Cu(111) (clean) vs. a-HfO2 (6.7 OH nm⁻²), initial uptake of dichlorobis(cyclopentadienyl)hafnium after the inhibitor acetylacetone (enol) (100 Pa; a full layer wherever it stays), P_prec = 10 Pa | transition-state theory on optB88-vdW//r2SCAN+rVV10 (no better than guessing on published processes) (remark: r2SCAN+rVV10 missed its lab check on sticking probabilities; first steps on ideal surfaces, not a film's selectivity; one patch of a glass that a learned potential made; the limits are for a further step that takes 1 s or no time; this approach missed its lab check on selectivity; uptake on Cu(111) may be too low; uptake on HfO2 is rough) | minimum log10 ratio of the uptake rate on Cu(111) to that on HfO2 at 150 °C: 10.7 | minimum log10 ratio of the uptake rate on Cu(111) to that on HfO2 at 250 °C: 6.4 | minimum log10 ratio of the uptake rate on Cu(111) to that on HfO2 at 350 °C: 5.0 | upper bound for the uptake rate on Cu(111) relative to that on HfO2, as log10, at 150 °C: 18.0 | upper bound for the uptake rate on Cu(111) relative to that on HfO2, as log10, at 250 °C: 14.5 | upper bound for the uptake rate on Cu(111) relative to that on HfO2, as log10, at 350 °C: 13.4